Computed values

Rh/Ru(0001) (single adatom, 1 ML H in fcc hollows)
functional: RPBE
remark: the same calculation in r2SCAN+rVV10 missed its lab check on barriers; it has partly or wholly broken a bond of the surface
E_d (hopping, easiest direction): 0.413 eV